a-Si:H (10% H, H12Si108 cell), one Xe atom, static, min.-energy site, 1 cell, d(center–nearest atom) = 2.13 Å in pristine glass, min. contact d(Xe···H) = 2.62 Å
functional: r2SCAN+rVV10
remark: a learned potential made the glass
highest harmonic normal-mode frequency of the gas species with the glass network fixed: 110 cm-1
harmonic vibrational frequency of the guest's 2nd highest mode with the glass atoms frozen: 70 cm-1
3rd highest guest harmonic frequency in the frozen-host approximation: 60 cm-1

InGaZnO4 in non-crystalline form, one N2 molecule, at one cell's bottleneck, in a ring of 4 Ga, 1 In, 1 Zn and 6 O atoms, centred 1.24 Å from the nearest atom of the undisturbed glass, closest contact N to O 2.04 Å, at the transition state
functional: r2SCAN+rVV10
remark: a learned potential made the glass; bonds of the glass change; a lower path may be missing
highest harmonic normal-mode frequency of the gas species with the glass network fixed: 2360 cm-1
harmonic vibrational frequency of the guest's 2nd highest mode with the glass atoms frozen: 380 cm-1
3rd highest guest harmonic frequency in the frozen-host approximation: 330 cm-1
4th highest harmonic frequency from the guest-only partial Hessian: 220 cm-1
5th highest harmonic frequency from the guest-only partial Hessian: 190 cm-1

GeO2 in non-crystalline form, one HF molecule, at one cell's bottleneck, in a ring of 9 Ge and 9 O atoms, centred 2.08 Å from the nearest atom of the undisturbed glass, closest contact H to O 2.19 Å, at the transition state
functional: r2SCAN+rVV10
remark: a learned potential made the glass
highest harmonic normal-mode frequency of the gas species with the glass network fixed: 3880 cm-1
harmonic vibrational frequency of the guest's 2nd highest mode with the glass atoms frozen: 500 cm-1
3rd highest guest harmonic frequency in the frozen-host approximation: 220 cm-1
4th highest harmonic frequency from the guest-only partial Hessian: 120 cm-1
5th highest harmonic frequency from the guest-only partial Hessian: 110 cm-1

TiSi2O6 in non-crystalline form, one H2O molecule, at one cell's bottleneck, in a ring of 5 Ti, 7 Si and 12 O atoms, centred 1.82 Å from the nearest atom of the undisturbed glass, closest contact H to O 2.02 Å, at the transition state
functional: r2SCAN+rVV10
remark: a learned potential made the glass; one of the path's saddles is unconfirmed, so the barrier may be too low; a lower path may be missing
7th highest harmonic frequency from the guest-only partial Hessian: 230 cm-1
8th highest harmonic frequency from the guest-only partial Hessian: 210 cm-1

amorphous GeS2, one CO2 molecule, at one cell's lowest site, centred 1.25 Å from the nearest atom of the undisturbed glass, closest contact O to S 3.12 Å, at rest
functional: r2SCAN+rVV10
remark: a learned potential made the glass; a structure isn't fully relaxed
highest harmonic normal-mode frequency of the gas species with the glass network fixed: 2400 cm-1
harmonic vibrational frequency of the guest's 2nd highest mode with the glass atoms frozen: 1350 cm-1
3rd highest guest harmonic frequency in the frozen-host approximation: 630 cm-1
4th highest harmonic frequency from the guest-only partial Hessian: 620 cm-1
5th highest harmonic frequency from the guest-only partial Hessian: 120 cm-1
6th highest harmonic frequency from the guest-only partial Hessian: 110 cm-1

amorphous Na2Si2O5, one Ar atom, at one cell's lowest site, centred 2.82 Å from the nearest atom of the undisturbed glass, closest contact Ar to Na 2.89 Å, at rest
functional: r2SCAN+rVV10
remark: a learned potential made the glass
highest harmonic normal-mode frequency of the gas species with the glass network fixed: 130 cm-1
harmonic vibrational frequency of the guest's 2nd highest mode with the glass atoms frozen: 110 cm-1
3rd highest guest harmonic frequency in the frozen-host approximation: 60 cm-1

hydrogenated amorphous SiCN with 21 atomic percent hydrogen (simulated as Si46N32C26H28), one Xe atom, at one cell's bottleneck, in a ring of 10 Si, 6 C and 4 N atoms, centred 1.83 Å from the nearest atom of the undisturbed glass, closest contact Xe to H 2.49 Å, at the transition state
functional: r2SCAN+rVV10
remark: the glass is a bond-switching model
highest harmonic normal-mode frequency of the gas species with the glass network fixed: 140 cm-1
harmonic vibrational frequency of the guest's 2nd highest mode with the glass atoms frozen: 70 cm-1

amorphous HfAl2O5, one Kr atom, at one cell's bottleneck, in a ring of 5 Al and 5 O atoms, centred 1.17 Å from the nearest atom of the undisturbed glass, closest contact Kr to Al 2.48 Å, at the transition state
functional: r2SCAN+rVV10
remark: a learned potential made the glass; bonds of the glass change; a lower path may be missing
highest harmonic normal-mode frequency of the gas species with the glass network fixed: 230 cm-1
harmonic vibrational frequency of the guest's 2nd highest mode with the glass atoms frozen: 200 cm-1